ωB97X-D3(BJ) gives gaseous AlCl2(NiPr2)⁻ (doublet, anion of: dichloro(diisopropylamido)aluminium) a Hirshfeld charge on the Al atom of 0.15 e, a least positive Hirshfeld charge on one Cl atom of -0.37 e, a most positive Hirshfeld charge on one Cl atom of -0.34 e, a Hirshfeld charge on the diisopropylamido ligand of -0.45 e, a Hirshfeld spin population on the Al atom of 0.72 and a lowest Hirshfeld spin population on one Cl atom of 0.07.